DFT results

Mn2Co3Si (space group Cmmm) | r²SCAN | energy of formation: -0.3 eV/atom
Fe4Al2O9 (space group P-3c1) | HSE | largest atomic moment: 3.94 μB | magnetisation: 0.00 T | lead of parallel spins over the best other order: -187 meV per magnetic atom
Zr3TiMnRuO (space group F-43m) | r²SCAN | density: 7.29 g/cm³ | energy above competing phases: 28 meV/atom | cohesive energy: 5.98 eV/atom | states at Fermi level: 0.59 per eV per atom
MgMo2O7 (space group P21/c) | r²SCAN | shear modulus: 18 GPa | Young's modulus: 45 GPa
Sr9La6Al6Re2Tc2O35 (space group C2/m) | r²SCAN | shear modulus: 95 GPa | Young's modulus: 240 GPa
YVCo3 (space group I-4m2) | r²SCAN (remark: the magnetic order is undecided) | largest atomic moment: 1.85 μB | magnetisation: 0.35 T | size of the spin polarisation at Fermi level: 17 %
Cu3Fe3Sc5CrO15 (space group P31m) | r²SCAN+U | density: 4.56 g/cm³ | energy above competing phases: 40 meV/atom
Mn2Co12P7 (space group P-6) | r²SCAN | shear modulus: 102 GPa | Young's modulus: 265 GPa
Sr3Cu2O4 (space group C2/m) | r²SCAN | net moment: 0.0 μB/atom
Cu4IrO4 (space group I4/mmm) | r²SCAN | energy of formation: -0.4 eV/atom
LiCl (space group P6_3/mmc) | derived from diffusion Monte Carlo on cohesion (with LDA's fixed nodes) and from the RPA on formation and cohesion (on r²SCAN's orbitals) | shortfall of the RPA's cohesive energy: 0.19 eV per atom
CoGa2 (space group Fm-3m) | LDA | energy of formation: -0.2 eV/atom